optPBE-vdW gives Ge2C (I-4m2) a DOS within ~0.2 eV of E_F of 0.043 states/eV per atom.
r²SCAN predicts that Nb4B2SnS(11-20) surface (No. 187) (film thickness 4.9 Å) has a DOS within ~0.2 eV of E_F of 0.445 states/eV per atom.
GGA-PBEsol predicts that a slab model of the (10-10) surface of Pd3Ta (approximately 14 Å in thickness, {10-10}-oriented with respect to the parent hexagonal axes) has a DOS within ~0.2 eV of E_F of 0.605 states/eV per atom.
r²SCAN gives IrBaAs2(0 0 1) surface (No. 63) (film thickness 11.3 Å) a DOS within ~0.2 eV of E_F of 0.509 states/eV per atom.